Formula, Symmetry, Method, Result
Sc5Ru3, P63/mcm, r²SCAN, interband contribution to ε2 at 3 eV 23; interband contribution to ε2 at 5 eV 7.3
Ti2Pd2In, #136, r²SCAN, dNN(Ti–Pd) 2.62 Å; dNN(Pd–In) 2.84 Å
NiCrTiS4, #74, r²SCAN, "plasma energy 0.99 eV; square root of the mean-square Fermi velocity 2.47 ×10⁵ m/s; product of electrical resistivity ρ and carrier mean free path λ 129 ×10⁻¹⁶ Ω m²; ωp,min 0.82 eV; ħω_p (max) 1.15 eV; resistivity–mean free path product along the best axis 96.3 ×10⁻¹⁶ Ω m²"
Ag2Au3In2, #12, r²SCAN, interband contribution to ε2 at 0.5 eV 72; interband contribution to ε2 at 0.75 eV 47; interband contribution to ε2 at 1 eV 30; interband contribution to ε2 at 1.25 eV 24; interband contribution to ε2 at 1.5 eV 21; interband contribution to ε2 at 2 eV 12
ordered Zr2Ga0.5Al0.5C, #187, r²SCAN, 4d orbital population per Zr atom (occupied states) 2.9; occupied Zr 4d band center relative to the Fermi level -2.30 eV; 4s orbital population per Ga atom (occupied states) 1.3; occupied Ga 4s band center relative to the Fermi level -5.63 eV; 4p orbital population per Ga atom (occupied states) 2.2; occupied Ga 4p band center relative to the Fermi level -1.76 eV
Ca2Sn3O8, #12, HSE06, computed smallest direct gap 4.60 eV; computed energy gap including spin-orbit interaction 4.33 eV; computed smallest direct gap including spin–orbit coupling (SOC) 4.61 eV
Pd5Ge2, #15, r²SCAN, formation enthalpy -0.43 eV/atom
NaAgNpS3, #11, r²SCAN, computed bandgap energy 0.95 eV
PrC6N9, #63, r²SCAN, mean Bader basin volume V_Bader of Pr 17.2 Å^3; mean Bader basin volume V_Bader of C 7.2 Å^3; mean Bader basin volume V_Bader of N 18.5 Å^3
Fe6AlGe, #123, r²SCAN, shear elastic modulus 66.8 GPa; Young's modulus (Y) 176 GPa; Poisson's ratio σ 0.32; ρ 7.44 g/cm3; bulk modulus of elasticity 163 GPa; elastic anisotropy (universal index) 3.1
ordered Ni3Ge0.5Si0.5, #123, r²SCAN, Re εr at 633 nm wavelength -9.0; ε″(633 nm) 18
SrRu2Al9, #191, r²SCAN, average Bader charge of Sr 1.39 e; average Bader charge of Ru -5.36 e; average Bader charge of Al 1.04 e
La2CdGeO6, #148, HSE06, computed smallest direct gap 4.76 eV; computed energy gap including spin-orbit interaction 4.74 eV
C14H12N2O6Zn, #15, r2SCAN+rVV10, conduction-band effective mass along b 4.5 m0
TlInCr2O8, #12, r²SCAN, mean Bader basin volume V_Bader of Tl 29.4 Å^3; mean Bader basin volume V_Bader of In 11.4 Å^3; mean Bader basin volume V_Bader of Cr 7.3 Å^3; mean Bader basin volume V_Bader of O 16.9 Å^3
BaZnBiAs, #139, r2SCAN+rVV10, N(EF) including spin-orbit coupling 0.17 per eV per atom